First-principles data

a-ZrO₂ with a crystalline Ti₃ZrC₄ metal gate, with 4.5 O/nm² at the interface by r2SCAN with HSE06 band edges (remark: a learned potential made the glass; doubtful) → p-type SBH 4.328 eV
Cl_i at the SiO₂/Si(001) interface (interface model with a dimer), 1.69×10¹⁴ per cm² by HSE06 (remark: a lone dopant may differ; an idealized interface; this method failed its lab check) → energy change on moving the impurity from bulk silicon to the interface -2.79 eV, ΔV_dopant (electron energy, SiO₂ − Si) -0.18 eV
palladium monosilicide in contact with 6H-SiC (0001̄) by r2SCAN → specific interface energy γ_i 1.48 J/m^2
monoclinic Nb₂Se (001) on sillenite bismuth silicon oxide (110) by r2SCAN+rVV10 → shortest film–substrate distance 2.08 angstrom, interface dipole (ID) 0.68 eV